First-principles data

| formula | case | method | strain normal to the (0001) plane [%] |
|---|---|---|---|
| calcite-type GaBO3 | under biaxial strain of -1.5% in the (0001) plane | PBE | 1.145 |